Computed values

Q: What does DFT-r2SCAN give for neutral Ti_Mn in MnMo2Ti (space group F-43m) (pure-element reservoirs, 32-atom supercell)?
A: The energy of formation is -0.29 eV.